Simulation summary

## bare W(110) versus amorphous Si3N4 with 4.3 NH2 and 4.3 NH per nm², initial uptake of dicarbonyl(methylcyclopentadienyl)(nitrosyl)molybdenum after the inhibitor acetic acid (100 Pa; a full layer wherever it stays), precursor at 10 Pa
transition-state theory on rev-vdW-DF2//r2SCAN+rVV10 (no better than guessing on published processes) results
remark: this method missed its lab check on sticking probabilities; first steps on ideal surfaces, not a film's selectivity; one patch of a glass that a learned potential made; the slab has a lower form; this approach missed its lab check on selectivity; uptake on Si3N4 may be too high; uptake on W(110) is rough
log10 of the uptake rate on W(110) over that on Si3N4 (150 °C): -5.3
log10 of the uptake rate on W(110) over that on Si3N4 (250 °C): -4.9
log10 of the uptake rate on W(110) over that on Si3N4 (350 °C): -4.7